Computed values

tungsten trioxide (WO3) in Pbcn, orthorhombic, oxygen monovacancy (V_O), 8d site (0.22, 0.49, 0.01) by DD-RSH-CAM (remark: further charges may be stable) → transition level above valence band (+2/+1) 3.74 eV, transition level below conduction band (+2/+1) 0.02 eV, transition level above valence band (+1/0) 3.75 eV, transition level below conduction band (+1/0) 0.00 eV